| crystal | case | functional | remark | ⁶⁷Zn quadrupolar coupling constant C_Q [MHz] |
|---|---|---|---|---|
| amorphous InGaZnO4 of low density (4.75 g/cm³) | Zn atom (bonded to 3 O at 1.87 to 1.91 Å), defect-free, quenched sample 2 | r2SCAN with semicore states | such values missed their lab check; a learned potential made the glass | 58.4 |